r2SCAN predicts that an hcp Ru bicrystal boundary of symmetric tilt type, GB plane (33-65), tilt axis [1-100] has a shortest Ru-Ru distance of 2.35 Å. r2SCAN predicts that Ru substituting for Al at the Σ3 (112)[1-10] symmetric tilt grain boundary in CsCl-type RuAl (2.29 solute atoms per nm²) has a shortest Ru-Ru distance of 2.52 Å, a shortest Ru-Al distance of 2.99 Å, a Bader charge of the Ru solute of -0.05 e and an expansion normal to the boundary, relative to the clean one of 0.05 Å.